Simulation summary

bare a-InGaZnO4, Zn atom (bonded to 2 Cl, and to 2 O of the surface) of intact adsorbed ZnCl2, at a coverage of 0.86/nm² | PBEsol ΔSCF on r²SCAN+rVV10 geometries (remark: its lab check passed, but had no case like this; one small patch, and a learned potential made the glass; its calibration, in a metal, may not carry over) | core-level Zn 2p3/2 binding energy (from the vacuum level of the adsorbate-free surface, calibrated to one measured line): 1028.18 eV
hydroxylated (0001) surface of wurtzite ZnO with 5.6 bridging OH groups per nm², surface Zn atom (bonded to 4 O; 1.3 Å below the adsorbate-free surface's top heavy atom; one of 4 alike) beside reacted InMe3 (split into C2H6In (on O) and CH3 (on Zn)), at a coverage of 0.92/nm² | PBEsol ΔSCF on r²SCAN+rVV10 geometries (remark: its lab check passed, but had no case like this; the slab has an unscreened polarization field; the slab's own field lowers the top's lines by roughly 0.2 eV against the substrate's; its calibration, in a metal, may not carry over; other products may be lower) | core-level Zn 2p3/2 binding energy (from the vacuum level of the adsorbate-free surface, calibrated to one measured line): 1024.49 eV